DFT results

When TaNb3C2As2 (P3m1, No. 156) (at the lattice parameters of TaNb3C2P2) is calculated with GGA-PBEsol, the lowest ω_opt(Γ) (< 0 if imaginary) is 117.0 cm^-1.
When Sr2LuWO6 (C2/m, No. 12) ([100]–[010] shear strain: +6.75%) is calculated with PET-OMAD-S (machine-learned potential), the lowest ω_opt(Γ) (< 0 if imaginary) is 76.07 cm^-1.
We ran GGA-PBEsol on SC16 gallium arsenide (biaxial ε∥ = +2.25%, (111) plane) (remark: doubtful: differences from other cells or methods may come from unequal k-meshes, smearings or other settings) and found that its lowest ω_opt(Γ) (< 0 if imaginary) is 59.45 cm^-1.
We ran CHGNet 0.3.0 (machine-learned potential) on tantalum disilicide (Cmcm, No. 63) and found that its lowest ω_opt(Γ) (< 0 if imaginary) is 48.59 cm^-1.
When ScTaIr2 (Cmmm, No. 65) is calculated with GGA-PBEsol, the lowest ω_opt(Γ) (< 0 if imaginary) is -34.30 cm^-1.
When Co2AlGe2 (P-3m1, No. 164) is calculated with HSE06, the lowest ω_opt(Γ) (< 0 if imaginary) is 160.1 cm^-1.
We ran GGA-PBEsol on LuNi2Si2 (I4/mmm, No. 139) (+2% axial strain in the [100] direction) and found that its lowest ω_opt(Γ) (< 0 if imaginary) is 134.6 cm^-1.
We ran GGA-PBEsol on LaTiNi2Zn (I-4m2, No. 119) and found that its lowest ω_opt(Γ) (< 0 if imaginary) is 93.47 cm^-1.